First-principles data

Q: What does r2SCAN give for a Sn_V center (7-fold site) in V5S4 (space group I4/m, No. 87) (site fraction 1/15)?
A: The substitution energy E_sub is 5.19 eV.